orthorhombic Pb₄Mg₂Ge₂SeS₇ in No. 42 was studied in MN15 (remark: doubtful: it includes the strain energy of another functional's geometry), where its Pb₂MgGeS₄–Pb₂MgGeSe₄ mixing energy (Pmm2 endmembers as reference) equals 5.230 meV atom⁻¹.
Within SOGGA, a neutral lanthanum self-interstitial (Laᵢ) in tetragonal LaZnSi in No. 119 (supercell of 30 atoms) is found to have a D(E) averaged from about 0.4 eV below to about 0.4 eV above EF of 0.464 states/eV per atom.
A tin substitutional on phosphorus (Sn_{P}) in tetragonal lithium zinc phosphate (LiZnPO₄) in No. 82 (1 out of 5) was studied in SevenNet-0+D3(BJ) (machine-learned potential), where its ΔE_sub equals 6.14 eV.
Within GGA-PBEsol, the (100) face of orthorhombic Nb₂CuSi₂ in No. 71 (3.7 Å slab) is found to have a specific surface energy of 2.52 J/m2.
calcium metagermanate wollastonite was studied in GW (G0W0@r2SCAN), where its calculated maximum gap around the Fermi energy equals 6.152 eV and its calculated highest occupied to lowest unoccupied eigenvalue gap equals 6.152 eV.
Within OFR2, monoclinic BaSrCaTaO₆ in No. 8 (remark: doubtful: it includes the strain energy of another functional's geometry) is found to have a Ba₂CaTaO₆–Sr₂CaTaO₆ mixing energy (C2/m endmembers as reference) of 4.022 meV atom⁻¹.
Within r²SCAN, monoclinic V₂Sn₃S₁₀ in No. 12 is found to have a calculated electronic band gap of 0.00 eV.
Within HISS, the (100) surface of Cs2SnBr4I2 in I4/mmm (15.9 Å film) is found to have an IP of 7.40 eV.
The (001) face of tetragonal La₂AsSe in No. 141 (9.1 Å slab) was studied in rev-vdW-DF2, where its D(E) averaged from about 0.2 eV below to about 0.2 eV above EF equals 0.383 states/eV per atom.
The (11-20) surface of FrZnAs in P-6m2 (10.6 Å film) was studied in HSE06, where its mean NN distance equals 2.798 Å, its film thickness measured between the outermost atomic centers equals 9.925 Å and its shortest nearest-neighbor distance equals 2.312 Å.
Within HISS, a tin substitutional on arsenic (Sn_{As}) in rhombohedral BaMg₂As₂O₈ in No. 148 (1 out of 8) is found to have a calculated maximum gap around the Fermi energy of 5.481 eV, a calculated highest occupied to lowest unoccupied eigenvalue gap of 0.000 eV, a net spin magnetization integrated over the cell of 1 Bohr magnetons and a maximum site-projected spin moment of 0.807 Bohr magnetons.
Within GGA-PBEsol, orthorhombic Pb₂CdS₃ in No. 44 is found to have a me* of 0.21 m_0.
Within GGA-PBEsol, a gallium substitutional on ruthenium (Ga_{Ru}) in Heusler NbRu₂Al (1 out of 16) is found to have a D(E) averaged from about 0.4 eV below to about 0.4 eV above EF of 0.341 states/eV per atom.
Pb substituting for In (site 3 of 5) in In5Ga2P7 in P1 (1 in 10) was studied in vdW-DF, where its calculated maximum gap around the Fermi energy equals 0.455 eV and its calculated highest occupied to lowest unoccupied eigenvalue gap equals 0.000 eV.
cubic V₄N in No. 221 was studied in WC, where its D(E) averaged from about 0.4 eV below to about 0.4 eV above EF equals 1.153 states/eV per atom.
The (110) face of tetragonal ScFeAl₂ in No. 123 (6.2 Å slab) was studied in HSE06 (remark: doubtful: it includes the strain energy of another functional's geometry), where its specific surface energy equals 1.48 J/m2.
Within HSE06+D3, a freestanding sheet of rhombohedral PtSSe in No. 166 (1L) is found to have a cleavage energy of 0.32 J/m2.
The (100) face of orthorhombic YPd₂Ga in No. 62 (7.3 Å slab) was studied in r²SCAN, where its calculated electronic band gap equals 0.00 eV.
A neutral arsenic-on-indium antisite defect (As_{In}) (site 4 of 4) in monoclinic In₄Ga₄P₃As₅ in No. 6 (supercell of 32 atoms) was studied in GGA-PBEsol, where its calculated maximum gap around the Fermi energy equals 0.242 eV and its calculated highest occupied to lowest unoccupied eigenvalue gap equals 0.242 eV.
The (111) face of cubic tellurium (Te) in No. 221 (9.1 Å slab) was studied in HSE06 (remark: doubtful), where its D(E) averaged from about 0.2 eV below to about 0.2 eV above EF equals 0.611 states/eV per atom.
The (010) face of monoclinic iridium monosilicide (IrSi) in No. 14 (20.5 Å slab) was studied in r2SCAN+SOC, where its D(E) averaged from about 0.2 eV below to about 0.2 eV above EF equals 0.196 states/eV per atom.
A neutral oxygen vacancy (V_{O}) (site 1 of 3) in monoclinic CaRuBi₂O₈ in No. 10 (24-atom cell, μi = μi(pure element)) was studied in r²SCAN, where its E_form equals 0.55 eV.
The (100) face of tetragonal plutonium oxyfluoride (PuOF) in No. 129 (7.8 Å slab) was studied in PBEsol+SOC (remark: doubtful), where its D(E) averaged from about 0.2 eV below to about 0.2 eV above EF equals 1.570 states/eV per atom.
tetragonal Pd₂GeSi in No. 99 was studied in GGA-PBEsol (remark: without LO-TO splitting), where its highest Γ-point phonon frequency equals 312 cm-1.